Simulation summary

rev-vdW-DF2//r2SCAN+rVV10 predicts that the reaction N-H* + ZrCl4 → N-ZrCl3* + HCl (first ligand exchange) on NH2-functionalized Si(100)-(2×1) with one NH2/H pair on each dimer, identically oriented throughout the row (1.18 nm² supercell) (remark: r2SCAN+rVV10 missed its lab check on barriers; a higher saddle may lie on the way) has an activation energy E_a measured from the adsorbed state of 0.98 eV, an E(TS) − E(separated reactants) of -0.68 eV, a reverse barrier (from an intermediate) of 0.45 eV and an overall activation energy (maximum energy increase from any state to any later state, including desorption) of 1.69 eV.
ωB97M-V//r2SCAN+rVV10 gives the reaction O-H* + WF6 → O-WF5* + HF on SiOCH model surface of methylated a-SiO2 (2.8 Si-CH3/nm², 1.4 OH/nm²) (1.45 nm² supercell) (remark: r2SCAN+rVV10 missed its lab check on barriers; one patch of a glass that a learned potential made; the slab may have a lower form) an activation barrier relative to the adsorbed state of 0.93 eV and a transition-state energy referenced to the reactants at infinite separation of 0.43 eV.